DFT results

Within HSE06 hybrid DFT, Tl2Ni3S4 in Fmmm is found to have a theoretical direct gap Eg^dir of 1.54 eV.